DFT results

Task: estimate the optB88-vdW result for niobium monoxide (space group Pm-3m, no. 221).
Answer: DOS within ~0.4 eV of E_F 0.418 states/eV per atom

Task: estimate the r2SCAN+rVV10 result for Cu substituting for Pt (Cu_Pt) (site 2 of 3) in platinum monosulfide (space group P4_2/m, no. 84) (1 out of 16).
Answer: energy of substitution 0.74 eV

Q: What does v2-sregTM give for InGa3N2Sb2(0 1 0) surface (space group Cm, no. 8) (9.5 Å slab)?
A: The EA is 4.22 eV.

Task: estimate the SCAN+rVV10 result for AlBP2(1 0 0) surface (space group Pmn2_1, no. 31) (8.6 Å slab).
Answer: ionisation energy 5.57 eV

Q: What does r2SCAN give for vanadium(0 0 1) surface (space group Pm-3n, no. 223) (6.5 Å slab)?
A: The surface energy is 2.86 J m-2.
In the lab, V (bcc, Im-3m) shows a mean surface energy of 2.5 J/m².

Task: estimate the BEEF-vdW result for Zn substituting for In (Zn_In) in Pt4In (space group C2/c, no. 15) (1 out of 6).
Answer: energy of substitution 0.30 eV

Q: What does HSEsol give for copper aluminium diselenide(11-20) surface (space group R3m, no. 160) (5.9 Å slab)?
A: The computed direct gap E_g,dir is 0.921 eV.
Experiment gives bulk CuAlSe2 (I-42d) a band gap of 2.67 eV (direct).

Q: What does TM give for MoVSe4 (space group Pm, no. 6)?
A: The DOS within ~0.2 eV of E_F is 0.604 states/eV per atom.